DFT results

## α-GaN, rhenium dopant on a gallium site, charge +2, spin 1, about C3v symmetry, nucleus: N with 4 Ga at 1.93 to 1.96 Å, 3.77 Å from the atom with the most spin, mean of 6 alike
r2SCAN on HSE06 geometries results
remark: in a test radical the isotropic part was over 25% off the all-electron value
isotropic ¹⁴N hyperfine coupling a: 0.91 MHz
axial ¹⁴N hyperfine coupling b (A∥ = a + 2b): 0.14 MHz